Calculated properties

Within PET-MAD-S 1.6 (machine-learned potential), tetragonal F₄ScTl (space group P4/mmm) (+3% uniaxial strain along [001]) is found to have a volume of 18 Å³ per atom.
Within vdW-DF2, tetragonal CuMg (space group P4mm) is found to have a formation energy of -0.1 eV per atom.